Simulation summary

Compound & Case & Theory & Remark & Trap energy above the monoclinic ZrO$_{2}$ valence band, +2/+1 transition [eV] \\
\hline
an O vacancy near the interface of monoclinic ZrO2(001) on amorphous SiO2 & 3.5 Å into the monoclinic ZrO2 from interface 2, at a site bonded to 3 Zr & TASK & one site in one model; the defect moves or rebonds away from this site; a nearby site is lower; a lower state of another sort isn't counted; the same calculation in HSE06 missed its lab check & 3.44 \\